Computed values

Calculations on GaAl₂P₃ [Cc] (-1% [100] uniaxial strain) with DFT (r2SCAN) yield a hole effective mass (harmonic mean over directions) of 0.346 m0, a strain energy per atom of 0.933 meV atom⁻¹ and a uniaxial stress σ (positive in tension) of -1.418 GPa.
Calculations on LuAgMo₂O₈ [P3̄m1] (at a pressure of 10 GPa) with DFT (r2SCAN) yield a hole effective mass (harmonic mean over directions) of 4.085 m0.
With DFT (LDA), we obtain for Al₃GaO₄ [C2] ((001) in-plane biaxial strain of -1%) (remark: doubtful) a hole effective mass (harmonic mean over directions) of 1.100 m0.
With DFT (r2SCAN), we obtain for LuSF [R3̄m] (sheared by +2.25% between the [0001] and [112̄0] axes) a hole effective mass (harmonic mean over directions) of 0.551 m0, a strain energy per atom of 0.884 meV atom⁻¹ and a τ of 0.687 GPa.
With mTASK, we obtain for Ba4Hf3O10 [I4/mmm] (remark: doubtful) a hole effective mass (harmonic mean over directions) of 1.539 m0.
Calculations on Zn₃MnO₄ [Pmmm] with hybrid DFT (HSE06) (remark: doubtful) yield a hole effective mass (harmonic mean over directions) of 0.933 m0.
With DFT-PBEsol, we obtain for RuS₂ (ruthenium(IV) sulfide) [Pnnm] (remark: doubtful) a hole effective mass (harmonic mean over directions) of 0.698 m0.
Calculations on MgIn₂SiTeSe₃ [Cm] with AK13 yield a hole effective mass (harmonic mean over directions) of 0.446 m0 and a median optical transition energy of 4.323 eV.